Crystal & Theory & Remark & Thermochemical threshold at 0 K [eV] \\
\hline
the gas-phase dissociative electron attachment e⁻ + GaMe2(iPr) → GaMe(iPr)⁻ + CH3 & B2GP-PLYP-D3(BJ)//ωB97X-D3(BJ) & not checked against measurements & 2.14 \\
dissociative electron attachment to gas-phase WF$_{3}$Cl$_{3}$ yielding Cl⁻ and WF$_{3}$Cl$_{2}$ & B2GP-PLYP-D3(BJ)//ωB97X-D3(BJ) & not checked against measurements & -0.75 \\
the gas-phase dissociative electron attachment e⁻ + TaCl2(OMe) → TaCl2 + OCH3⁻ & PBE0-D3(BJ)//ωB97X-D3(BJ) & not checked against measurements; a ground state's spin is unsure & 3.45 \\
the gas-phase dissociative ionization e⁻ + InCl2(NEt2) → InCl(NEt2)⁺ + Cl + 2 e⁻ & B2GP-PLYP-D3(BJ)//ωB97X-D3(BJ) & not checked against measurements & 10.54 \\
polar dissociation of an isolated SiCl$_{2}$ molecule to SiCl⁺ and Cl⁻ by electron impact & PBE0-D3(BJ)//ωB97X-D3(BJ) & not checked against measurements & 8.33 \\
dissociative electron attachment to gas-phase SnH$_{2}$(CF$_{3}$) producing SnH$_{2}$⁻ and CF$_{3}$ & B2GP-PLYP-D3(BJ)//ωB97X-D3(BJ) & not checked against measurements & 0.48 \\
gas-phase dissociative ionization e⁻ + Y(EtCp)2 → Y(EtCp)⁺ (rearranged) + EtCp + 2 e⁻ & r2SCAN-D4//ωB97X-D3(BJ) & not checked against measurements & 9.09 \\
the gas-phase dissociative ionization e⁻ + Ge(vinyl)3 → Ge(vinyl)2 + C2H3⁺ + 2 e⁻ & r2SCAN-D4//ωB97X-D3(BJ) & not checked against measurements & 11.09 \\